Calculated properties

When a Be dopant on an Al site (site 1 of 2) in In<sub>3</sub>Ga<sub>3</sub>Al<sub>2</sub>As<sub>8</sub> in Cm (substitution level 1/6) is calculated with r2SCAN (remark: doubtful: it includes the strain energy of another functional's geometry), the ΔE<sub>sub</sub> is 1.5 eV.
When an In dopant on an Ag site in AgSn<sub>5</sub> in Fmmm (substitution level 1/4) is calculated with HSE06, the ΔE<sub>sub</sub> is 0.1 eV.
We ran PBEsol on Br substituting for S in Ag2Al2STe3 in C2 (1 in 4) and found that its ΔE<sub>sub</sub> is 1.6 eV.
We ran WC on a La dopant on an Y site in YAuSi in P6<sub>3</sub>mc (substitution level 1/8) (remark: doubtful: it includes the strain energy of another functional's geometry) and found that its ΔE<sub>sub</sub> is 0.2 eV.
When a S dopant on a Se site (next to 1 Bi and 2 Sb) in Bi<sub>3</sub>Sb<sub>3</sub>Se<sub>2</sub>Te<sub>7</sub> in Cm (substitution level 1/6) is calculated with HSE06+D3(BJ), the ΔE<sub>sub</sub> is 0.0 eV.
When a Lu dopant on a Sr site in perovskite SrSnO<sub>3</sub> in Pnma (substitution level 1/8) is calculated with HSE06 (remark: doubtful: it includes the strain energy of another functional's geometry), the ΔE<sub>sub</sub> is 0.0 eV.
When a Cd dopant on an Au site in Ni<sub>2</sub>AuSn<sub>4</sub> in R-3m (substitution level 1/4) is calculated with PBEsol, the ΔE<sub>sub</sub> is 0.7 eV.
We ran BEEF-vdW on Pb substituting for Sc (site 2 of 5) in YSc5InN7 in R3m (1 in 15) (remark: doubtful: it includes the strain energy of another functional's geometry) and found that its ΔE<sub>sub</sub> is 7.0 eV.
We ran PET-OMAD-S (machine-learned potential) on Zr substituting for Hf (site 3 of 3) in Hf5TaC4N2 in P-3m1 (1 in 15) and found that its ΔE<sub>sub</sub> is 0.1 eV.
When I substituting for Cl (2-fold site) in K2NaIrCl6 in I4/m (1 in 18) is calculated with optPBE-vdW (remark: doubtful: it includes the strain energy of another functional's geometry), the ΔE<sub>sub</sub> is 0.9 eV.
We ran PBEsol on Ru substituting for Nb in Nb in Im-3m (1 in 32) and found that its ΔE<sub>sub</sub> is -0.9 eV.
When Mg substituting for Pt in orthorhombic PtSi in Pnma (1 in 16) is calculated with HSE06, the ΔE<sub>sub</sub> is 2.2 eV.
We ran r2SCAN+rVV10 on a Sb dopant on a Se site (site 2 of 3) in InGa<sub>3</sub>TeSe<sub>3</sub> in P3m1 (substitution level 1/12) (remark: doubtful: it includes the strain energy of another functional's geometry) and found that its ΔE<sub>sub</sub> is 1.7 eV.
We ran PET-OMat-S (machine-learned potential) on Rb substituting for Cs in CsYbCl3 in R-3m (1 in 7) and found that its ΔE<sub>sub</sub> is 0.2 eV.
We ran optB88-vdW on a N dopant on a C site (5-fold site) in Mg<sub>2</sub>C<sub>3</sub> in C2/m (substitution level 1/36) (remark: doubtful: it includes the strain energy of another functional's geometry) and found that its ΔE<sub>sub</sub> is -0.8 eV.
When a Ti dopant on a Sc site (site 2 of 2) in YScO<sub>3</sub> in R3 (substitution level 1/8) is calculated with WC (remark: doubtful: it includes the strain energy of another functional's geometry), the ΔE<sub>sub</sub> is 2.2 eV.
We ran PBEsol on Rh substituting for Ti in ilmenite-type ZnTiO3 in R-3 (1 in 8) (remark: doubtful: two programs disagree under PBEsol) and found that its ΔE<sub>sub</sub> is 7.7 eV.
We ran GAM on Si substituting for Ga in InGaAl2P4 in Pmm2 (1 in 4) (remark: doubtful: it includes the strain energy of another functional's geometry) and found that its ΔE<sub>sub</sub> is 1.7 eV.
We ran r2SCAN+SOC on a Pb dopant on an In site (site 1 of 2) in Pd<sub>12</sub>In<sub>3</sub>Sn in P4/mmm (substitution level 1/6) (remark: doubtful: it includes the strain energy of another functional's geometry) and found that its ΔE<sub>sub</sub> is 0.7 eV.
We ran PET-OMat-S (machine-learned potential) on a Cl dopant on a S site in Nb<sub>5</sub>S<sub>4</sub> in I4/m (substitution level 1/12) and found that its ΔE<sub>sub</sub> is 1.3 eV.
When a W dopant on a Ca site in CaYPd<sub>4</sub>In<sub>2</sub> in P-6m2 (substitution level 1/4) is calculated with r2SCAN, the ΔE<sub>sub</sub> is 4.0 eV.
When a Br dopant on a Se site (next to 3 In) in In<sub>4</sub>SnSe<sub>8</sub> in R3m (substitution level 1/16) is calculated with PBEsol, the ΔE<sub>sub</sub> is -0.9 eV.
We ran GAM on Ga substituting for Zn in Ca2Ag5Zn2 in P4/mmm (1 in 8) (remark: doubtful: it includes the strain energy of another functional's geometry) and found that its ΔE<sub>sub</sub> is -0.3 eV.
We ran r2SCAN on an In dopant on an Al site (site 4 of 4) in Ga<sub>4</sub>Al<sub>4</sub>As<sub>7</sub>Sb in Cm (substitution level 1/8) and found that its ΔE<sub>sub</sub> is 0.6 eV.